{"formula": "AgIr3", "sg": "Pm-3m", "xc": "r²SCAN", "remark": "doubtful: it includes the strain energy of another functional's geometry", "mixing enthalpy (reference states: Ir and Ag, both in space group Fm-3m) [meV per atom]": 486.6}